Calculated properties

r2SCAN meta-GGA predicts that HfTiMnFe (F-43m) has a magnitude of the spin contribution to the hafnium magnetic moment in the presence of SOC of 0.40 Bohr magnetons, a magnitude of the spin contribution to the titanium magnetic moment in the presence of SOC of 1.13 Bohr magnetons, a magnitude of the spin contribution to the manganese magnetic moment in the presence of SOC of 3.11 Bohr magnetons, a magnitude of the spin contribution to the iron magnetic moment in the presence of SOC of 2.26 Bohr magnetons and a total spin moment (SOC included) of 2.89 μB per formula unit.
r2SCAN meta-GGA gives ordered Sr0.5Ca0.5Si2 (I-4m2, tetragonal) an ε_2^inter(0.5 eV) of 39, an ε_2^inter(0.75 eV) of 42, an ε_2^inter(1 eV) of 42, an ε_2^inter(1.25 eV) of 26, an ε_2^inter(1.5 eV) of 18 and an ε_2^inter(2 eV) of 10.
r2SCAN+SOC gives TlAsBr4 (C2/c, monoclinic) a band gap E_g including spin-orbit coupling (r2SCAN) of 2.24 eV.
r2SCAN meta-GGA gives Sb2O2(Se2O5)(SeO3)2 (Pc, monoclinic) a mean Bader atomic volume of antimony of 8.9 Å³, a mean Bader atomic volume of selenium of 14.3 Å³ and a mean Bader atomic volume of oxygen of 14.8 Å³.
r2SCAN meta-GGA predicts that Ti6Sb2N (P-3m1, trigonal) has a 2p orbital population per N atom (occupied states) of 4.2 and a N 2p-band center vs. E_F (occupied states) of -5.42 eV.
r2SCAN meta-GGA gives BaZn3Al3 (P21/m, monoclinic) a ρ × λ (worst axis) of 35.8 ×10⁻¹⁶ Ω m².
r2SCAN meta-GGA predicts that Ca2RhCuIn (Imm2, orthorhombic) has a ρ × λ (worst axis) of 20.9 ×10⁻¹⁶ Ω m².
r2SCAN meta-GGA gives MgAgIn2 (R-3m, rhombohedral) a Fermi-level DOS projected onto Ag 4d orbitals (per eV per Ag atom) of 0.062, a Fermi-level DOS projected onto In 5s orbitals (per eV per In atom) of 0.11 and a Fermi-level DOS projected onto In 5p orbitals (per eV per In atom) of 0.42.